DFT results

With DFT (PBEsol), we obtain for Y3O2 (space group R-3m, No. 166) (on the lattice of Y3N2) an incompressibility of 83 GPa.
Calculations on Ga6NP4As (space group P3m1, No. 156) with GFN1-xTB (tight binding) yield an elastic tensor component C44 of 28.98 GPa, a ν_H of 0.281, a H_V (empirical estimate) of 5.329 GPa, a longitudinal sound speed in the polycrystalline material of 5.309 km s⁻¹, an aggregate shear-wave velocity V_S of 2.929 km s⁻¹ and a Debye temperature from elastic constants of 350.9 K.